Computed values

diamond cubic Si, Cl–Ge defect pair (Cl$_{i}$–Ge$_{Si}$), charge +1, C1 symmetry, atom: the defect's Cl, with 2 Si as neighbours | r2SCAN (remark: may depend on the cell's size and k-points) | bond angle Si-Cl-Si: 135 degrees
Mo (Im$\bar{3}$m), freestanding 0.67-nm-thick (110)-oriented thin film, 3 atomic layers, with 7.1 N atoms/nm² adsorbed in an ordered layer on the top face, 300 K, current along [1-1-1] | PBEsol on rescaled r²SCAN geometries (remark: not checked against measurements) | ballistic conductance per width (Fermi level shifted by -0.2 eV): 9.27 G₀/nm | ballistic conductance per width (Fermi level shifted by -0.1 eV): 8.98 G₀/nm | ballistic conductance per width (Fermi level shifted by +0.1 eV): 9.09 G₀/nm | ballistic conductance per width (Fermi level shifted by +0.2 eV): 9.22 G₀/nm
CF3COOH adsorbed on dried amorphous SiO2, with strained, exposed Si and 1.4 free OH per nm², coverage 0.69 per nm², intact | RPBE-D3//r²SCAN+rVV10 (remark: the same calculation in r2SCAN+rVV10 missed its lab check; one small patch, and a learned potential made the glass; the surface is metastable, as it has a lower form; at best metastable, as a reacted form is lower in r2SCAN+rVV10) | adsorption energy (negative if bound): -0.68 eV
amorphous HfSiO4, reaction Hf-O + H2O → Hf-OH + H-O of one molecule with one Hf-O bond, at one 2.01 Å bond picked for a low transition state, with the attacked Hf bonded to 6 O, and the leaving O to 1 Si and 1 Hf at an angle of 103° to the bond | PBE0-D3(BJ) on r²SCAN+rVV10 geometries (remark: barely checked against measurements; a learned potential made the glass; other bonds change too; probably about 0.2 eV too low, to judge by coupled cluster on molecules; the search is unsure in glasses with a metal; the attacked bond doesn't fully break) | transition-state energy (relative to the free gas and the empty glass): -0.62 eV
one Ni atom on free-standing monolayer 1T-PtS2 with two S vacancies, one in each face and as close as they can be | r²SCAN+rVV10 (remark: this method missed its lab check; the empty opening is metastable) | binding energy (at its deepest site, against the free atom, positive if bound): 4.56 eV | energy relative to the free atom (at the transition state for passing through): -3.52 eV | energy relative to bulk Ni (at its deepest site): 0.29 eV | energy relative to bulk Ni (at the transition state for passing through): 1.33 eV | energy relative to an adatom on the pristine sheet (at its deepest site): -1.63 eV | energy relative to an adatom on the pristine sheet (at the transition state for passing through): -0.60 eV
gaseous ScBr, name: scandium monobromide | B2GP-PLYP-D3(BJ)//ωB97X-D3(BJ) (remark: the singlet is spin-contaminated, so the true gap may differ much; a ground state's spin is unsure) | electronic energy of the singlet relative to the triplet: 0.00 eV
TaCl$_3$ on N-terminated ε-TaN(10$\bar{1}$1) | r²SCAN+rVV10//rev-vdW-DF2 (remark: the same calculation in rev-vdW-DF2 missed its lab check on binding energies) | harmonic free energy of adsorption at 10 Pa (200 °C): -4.50 eV | harmonic free energy of adsorption at 10 Pa (300 °C): -4.23 eV | harmonic free energy of adsorption at 10 Pa (400 °C): -3.96 eV
the (11-23) twin boundary in WC-type MoP | PBEsol (remark: not checked against measurements) | grain boundary energy: 1.894 J/m²